Computed values

Task: estimate the DFT-r2SCAN result for GaRu4ScZr2 [#166].
Answer: Im ε_inter at ħω = 3 eV 21 and Im ε_inter at ħω = 5 eV 15

Task: estimate the DFT-r2SCAN result for Hf3MoZn2 [#65].
Answer: Im ε_inter at ħω = 3 eV 21 and Im ε_inter at ħω = 5 eV 9.9

Q: What does DFT-r2SCAN give for Ca2NiIrN2 [P42/mnm]?
A: The Im ε_inter at ħω = 3 eV is 7.2 and the Im ε_inter at ħω = 5 eV is 4.3.

Task: estimate the DFT-r2SCAN result for Au2In4Pr [#62].
Answer: Im ε_inter at ħω = 0.5 eV 76, Im ε_inter at ħω = 0.75 eV 49, Im ε_inter at ħω = 1 eV 39, Im ε_inter at ħω = 1.25 eV 39, Im ε_inter at ħω = 1.5 eV 35 and Im ε_inter at ħω = 2 eV 33

Task: estimate the DFT-r2SCAN result for AlPtSi [#216].
Answer: Im ε_inter at ħω = 3 eV 5.9 and Im ε_inter at ħω = 5 eV 13

Q: What does DFT-r2SCAN give for Li4NiCuGa2 [P-4m2]?
A: The Im ε_inter at ħω = 0.5 eV is 64, the Im ε_inter at ħω = 0.75 eV is 39, the Im ε_inter at ħω = 1 eV is 17, the Im ε_inter at ħω = 1.25 eV is 9.2, the Im ε_inter at ħω = 1.5 eV is 7.7 and the Im ε_inter at ħω = 2 eV is 8.9.

Task: estimate the r2SCAN+rVV10 result for Ag3Cl10Rb4 [#139].
Answer: Im ε_inter at ħω = 3 eV 0.19 and Im ε_inter at ħω = 5 eV 0.03

Q: What does DFT-r2SCAN give for Au4Ba2Ga3Mg [#115]?
A: The Im ε_inter at ħω = 3 eV is 6.8 and the Im ε_inter at ħω = 5 eV is 6.1.